First-principles data

With r²SCAN molecular dynamics, we obtain for the recoil ejection of Ti from the surface of fluorinated anatase TiO2(001), with 4.7 terminal F per nm² (kick along the outward normal to the Ti atom, which has 5 Ti-O bonds to the surface and lies 1.67 Å below the highest atom, 1.28 nm² cell at 0 K, one trajectory after a recoil of 15.93 eV, the departing fragment being the kicked atoms with any ligands that hung on them, less any that have broken away) a greatest force pulling the departing fragment back of 7.81 eV/Å and a rise of the departing fragment at the greatest force of 1.78 Å.

Calculations on the recoil ejection of HfF5 from the surface of rearranged form of amorphous HfO2 with F, then modified (O replaced by 2 F: 5.0 per nm²) (kick along the outward normal to the group HfF5 as a whole with ligands that it shared with its neighbours, which has 2 Hf-F and 4 F-Hf bonds to the surface and whose Hf lies 1.82 Å below the highest atom, 1.19 nm² cell at 0 K, one trajectory after a recoil of 7.741 eV, the departing fragment being the kicked atoms with any ligands that hung on them, less any that have broken away) with r²SCAN molecular dynamics (remark: may be off, as the trajectory didn't conserve energy well; a learned potential made the glass) yield a greatest force pulling the departing fragment back of 5.95 eV/Å and a rise of the departing fragment at the greatest force of 0.51 Å.

Calculations on the recoil ejection of MoN from the surface of initially clean Mo(110) surface with N at a coverage of 3.6 × 10¹⁴ cm⁻² (MoN with its shared ligands kicked outward normal to the surface, its Mo bonded to 10 surface Mo atoms and its N atoms making 2 bonds to surface Mo, Mo 1.08 Å under the uppermost atom, 0.84 nm², 0 K, one run at 10.93 eV recoil, fragment being the kicked atoms carrying any ligands that held on, minus any that split away) with r²SCAN molecular dynamics yield a greatest force pulling the departing fragment back of 4.82 eV/Å and a rise of the departing fragment at the greatest force of 0.74 Å.